We ran r2SCAN on Ti4SiN3 (R-3m) and found that its density of states within about 0.2 eV of the Fermi energy is 0.558 states/eV per atom.